Simulation summary

r2SCAN+rVV10 predicts that perovskite-phase NaNbO$_3$ (stress-free, space group Cc) (remark: not checked against measurements) has a shortest pseudocubic lattice constant of 3.894 Å, a middle pseudocubic lattice constant of 3.897 Å, a longest pseudocubic lattice constant of 3.897 Å, a V$_f$.u. of 59.13 Å^3 and a largest deviation of an atom from its ideal position of 0.40 Å.